Computed values

When trigonal SrGaAl₂Si (P3̄m1) (-2% strain applied along the [11̄00] axis) is calculated with r2SCAN+SOC, the electronic DOS in a window of about ±0.2 eV centered on the Fermi energy is 0.269 states/eV per atom. When TeMoO6 (Pmm2) is calculated with GGA-PBE, the cell volume per atom is 14.1 Å3/atom. We ran vdW-DF-cx on cubic NaMgLaMoO₆ (F4̄3m) and found that its CBM effective mass is 0.98 m0. When orthorhombic ordered Sn₀.₅Si₀.₅O₂ (F222) is calculated with GGA-PBE, the lattice parameter a is 5.180 Å, the cell parameter along the b axis is 10.17 Å, the cell length c is 16.21 Å, the mass per unit volume is 3.280 g/cc and the mean nearest-neighbor separation is 1.736 Å. When InCu2Sb (P-6m2) is calculated with vdW-DF-cx, the electronic DOS in a window of about ±0.2 eV centered on the Fermi energy is 0.306 states/eV per atom and the average Fermi velocity is 10.02 10⁵ m/s. We ran MACE-MPA-0 (machine-learned potential) on rhombohedral ordered ZnSe₀.₅Te₀.₅ (R3̄m) and found that its elastic modulus C44 is 29.09 GPa. We ran GGA-PBEsol on trigonal Ga₂AlN₂P (P3m1) and found that its enthalpy of formation is -0.55 eV atom⁻¹. We ran LDA on trigonal HfTe₂ (P3̄m1) and found that its cell volume per atom is 27.4 Å3/atom.